First-principles data

According to SCAN, β-Sn3N4 (under biaxial strain of -3% in the (0001) plane) has a total energy per atom referenced to zero strain of 22.39 meV atom⁻¹ and a ⟨σ_∥⟩ (tension positive) of -6.999 GPa.

According to GGA-PBEsol, D019 Ti3Ga (P63/mmc) (+0.75% biaxial strain in the (0001) plane) (remark: without LO-TO splitting) has a highest-frequency Γ mode without LO–TO splitting of 283 cm-1.

At the GGA-PBEsol level, In3Ni2 (P-3m1) shows a unit-cell edge length a of 4.351 angstrom, a unit-cell parameter c of 5.287 angstrom, a crystal density of 8.847 g/cm³, an average distance from each atom to its closest neighbor of 2.618 angstrom, a shortest center-to-vertex distance in the Ni coordination polyhedron of 2.617 angstrom and a longest Ni bond length in the first coordination shell of 2.922 angstrom. In the lab, it shows a = 4.39, c = 5.3 Å (δ', D5_13).

According to r²SCAN, TiWTa2Si4 (Pmm2) has a ΔH_f of -0.24 eV per atom.

At the RPBE level, HfTe2 (P-3m1) shows a DOS within ~0.2 eV of E_F of 0.284 states/eV per atom and a Fermi-surface average of v_F of 5.164 10⁵ m/s.

At the mBJ level, Ti2SrGeO6 (P4/mmm) (pressure: 6 GPa) shows a calculated lowest direct bandgap of 3.080 eV.

At the HSE06@PBE level, pyrargyrite Ag3SbS3 (R3c) (+2.4% biaxial strain in the (0001) plane, other dimensions held) shows a calculated energy band gap of 1.32 eV. Measurements on unstrained Ag3SbS3 (pyrargyrite, R3c) find a band gap of 1.8 eV.

According to PBE+D4, Zn3MgO4 (P3m1) (under biaxial strain of -1.5% in the (0001) plane) has a conduction-band effective mass of 0.20 m₀.

According to LDA, NbTaSi (P3m1) has a DOS within ~0.2 eV of E_F of 0.482 states/eV per atom and a Fermi-surface average of v_F of 5.586 10⁵ m/s.

At the PET-OMat-S (machine-learned potential) level, GaB4P5 (Cm) shows a polycrystalline shear modulus in the Voigt-Reuss-Hill approximation of 108.3 GPa, a Young's modulus (Voigt–Reuss–Hill average) of 253.6 GPa, a polycrystalline Poisson's ratio ν (Hill average) of 0.171, a Vickers hardness H_V from an empirical formula of 16.36 GPa, a polycrystalline longitudinal elastic wave velocity v_l of 9.014 km/s and an isotropic aggregate V_S of 5.681 km/s.

According to GFN1-xTB (tight binding), SnSi6C7 (R3m) (-2.4% [0001] uniaxial strain) has a calculated energy band gap of 2.00 eV.

According to PBE+U, Ni2SiO5 (Cmc21) has a volume per atom of 11.7 Å^3/atom.